Calculated properties

## a-In–Ga–Zn–O with cation ratio In:Ga:Zn = 1:3:2, O atom (neighbours Ga at 1.91 Å (which has 4 O), Ga at 1.95 Å (4 O), Zn at 2.01 Å (4 O), In at 2.29 Å (5 O); 2.62 Å from the defect) at an O vacancy (charge 0; the missing O was bonded to 2 In, 1 Ga and 1 Zn; nearest metals In at 1.4 Å, Ga at 1.6 Å, In at 2.5 Å, Zn at 2.6 Å and Ga at 3.7 Å)
r²SCAN with half a core hole results
remark: such values missed their lab check; a learned potential made the glass
ΔE_onset (O K-edge XAS, relative to the same atom without the defect): -0.60 eV
O K-edge XANES centroid shift (same atom, with defect minus without): -0.23 eV

## hexagonal osmium [P63/mmc], substrate-free layer, 0.22 nm thick, parallel to the (0001) plane, 1-atomic-layer slab, [1-100] transport direction, 300 K
RPBE on rescaled r²SCAN geometries results
remark: not checked against measurements; the relaxation wasn't fully converged; functionals differ widely on its moments
ballistic conductance normalised to width: 10.6 G₀/nm
Sharvin conductance per unit area: 3.78 ×10¹⁵ S/m²
specific ballistic conductance (G/A) divided by its bulk value: 3.38
electrical conductivity normalized to the bulk value for the same constant relaxation time: 3.62
majority-spin ballistic conductance fraction G_maj/(G_maj + G_min): 46 %

## reaction RhOF2(g) → RhF2(g) + O(g)
r²SCAN-D4//ωB97X-D3(BJ) results
remark: not checked against measurements
bond cleavage energy at 0 K: 3.79 eV

## Si(100)-2×1 saturated with one NH2 and one H per dimer (NH2 groups aligned on one side of the row), band of the antisymmetric N-H stretch of NH2 bonded to Hf and Si (one mode per cell) at the reacting site after the step N-H* + HfCl4 → N-HfCl3* + HCl, in-plane cell area of 1.2 nm²
rev-vdW-DF2 results
remark: the product may have lower forms
harm. freq.: 3377 1/cm

## amorphous Al2O3 with 7.2 OH per nm², band of the O-H stretch of hydrogen-bonded OH bonded to two Al (one mode per cell), 1.1 nm² cell
PBEsol results
remark: not checked against measurements; one small patch, and a learned potential made the glass
out-of-plane IR intensity per cell: 68 km/mol

## O vacancy with added F near the interface of Al2O3 on As-terminated In0.5Ga0.5As(001), 1.0 Å into the amorphous Al2O3 from interface 1, the upper As-terminated (001) face of In0.5Ga0.5As against Al2O3
HSE06 results
remark: one site in one model; includes a wider rearrangement of the stack; not checked against measurements
binding energy of F in the p-type limit (E_F at the In0.5Ga0.5As VBM, free-atom reference, positive if bound): 5.00 eV
binding energy with respect to free atomic fluorine for a mid-gap Fermi level in In0.5Ga0.5As (positive means favourable): 4.74 eV
energy gain on capture of a neutral F atom from vacuum (Fermi level at the In0.5Ga0.5As conduction-band minimum, positive if exothermic): 4.48 eV

## otherwise H-covered AlN(0001)-2×2 with N adatoms, reaction NH2* + H* → NH3(g) (recombinative desorption) at an adatom and the nearest rest atom (N-H and Al-NH2), in-plane supercell area of 1.00 nm²
HSE06-D3(BJ)//r²SCAN+rVV10 results
remark: its k-points omit Γ, so the gap may be too wide
lowest unoccupied energy level of the product slab with respect to vacuum, without any gaseous by-product: -2.48 eV

## gaseous [AlBr3]2, name: aluminium tribromide dimer
PBE0-D3(BJ)//ωB97X-D3(BJ) results
vertical ionization energy: 10.00 eV
adiabatic ionization energy (AIE): 9.44 eV

## tetragonal LiNi2P2 [I4/mmm], cell and coordinates from the r²SCAN meta-GGA
LAK + Boltzmann transport with a constant mean free path results
remark: the same calculation in r2SCAN missed its lab check
apparent carrier density 1/(e·abs(⟨R_H⟩)) at 295 K: 4.98 ×10²² cm⁻³
Hall mobility per nanometre of carrier mean free path (T = 295 K): 1.10 cm²/(V s)

## Si dangling bond back-bonded to three O atoms near the interface of SiO2 on Si0.75Ge0.25(001) strained to Si, 3.6 Å into the amorphous SiO2 from interface 2, total charge 0, reaction: Si• + H2 → Si-H + H
r²SCAN + harmonic transition-state theory results
remark: one path at one site in one model; the products have a lower arrangement; only H's modes are counted; no tunnelling; the same calculation in HSE06 missed its lab check
H/D KIE for the reverse step at 125 °C: 2.3
H/D KIE for the reverse step at 400 °C: 1.8

## free pair of neutral antimony and bismuth atoms, lowest-lying state found, taken as positive with the positive pole at Bi
scalar-relativistic r²SCAN results
dipole moment at a separation of 0.4 Å: -1.35 D
dipole moment at a separation of 0.45 Å: 1.10 D
dipole moment at a separation of 0.5 Å: 3.31 D
dipole moment at a separation of 0.6 Å: 0.64 D
dipole moment at a separation of 0.7 Å: 0.04 D
dipole moment at a separation of 0.8 Å: 0.96 D

## gas-phase reaction SiH3(NEt2) → SiH(NEt2) + H2
PBE0-D3(BJ) results
remark: the same calculation in ωB97M-V missed its lab check
ΔH‡ (298 K), one step: 238.2 kJ mol⁻¹
activation entropy ΔS‡ at T = 298 K and p = 1 bar for a single step: -3 J/(mol K)